Computed values

With HSE12, we obtain for Ag₂CdGeTe₂Se₂ in C2 (-1.5% biaxial strain in the (100) plane) a computed minimum vertical band gap of 1.023 eV.